Calculated properties

hybrid DFT (HSE06) gives Mg₂CdP₂ in P3m1 a calculated minimum direct band gap of 1.652 eV.